DFT results

DFT-PBEsol run on Cu2AuZn3 (P4/mmm), on the lattice of Pt2AuZn3 finished: product of resistivity and electron mean free path along the c direction = 10.06 10⁻¹⁶ Ω m²
DFT-r2SCAN run on NbAuAl2 (No. 123), in the unit cell of NbRhAl2 finished: product of resistivity and electron mean free path along the c direction = 16.28 10⁻¹⁶ Ω m²
DFT-r2SCAN run on MgLaPd2Si (No. 119) finished: product of resistivity and electron mean free path along the c direction = 30.70 10⁻¹⁶ Ω m²
DFT-PBEsol run on ScNiZn4 (No. 187), in the unit cell of YNiZn4 finished: product of resistivity and electron mean free path along the c direction = 10.09 10⁻¹⁶ Ω m²